GeMo2N4 (space group Fdd2) was studied in r²SCAN, where its theoretical density equals 7.05 g cm⁻³, its signed distance to the hull of all other phases (positive above) equals 41 meV per atom, its crystal binding energy relative to isolated atoms equals 5.29 eV/atom and its total DOS at the Fermi energy equals 0.18 per eV per atom.
Within r2SCAN+U, CrGa2O5 (space group P6_3/mmc) is found to have a theoretical density of 5.19 g cm⁻³, a signed distance to the hull of all other phases (positive above) of 223 meV per atom and a total DOS at the Fermi energy of 0.26 per eV per atom.
InZn2AgSe3S (space group P1) was studied in r2SCAN+rVV10, where its theoretical density equals 5.40 g cm⁻³, its signed distance to the hull of all other phases (positive above) equals 25 meV per atom and its crystal binding energy relative to isolated atoms equals 3.22 eV/atom.
Within r2SCAN+rVV10, TaAuSe (space group P2/m) is found to have a theoretical density of 13.12 g cm⁻³, a signed distance to the hull of all other phases (positive above) of 77 meV per atom, a crystal binding energy relative to isolated atoms of 5.40 eV/atom and a total DOS at the Fermi energy of 0.29 per eV per atom.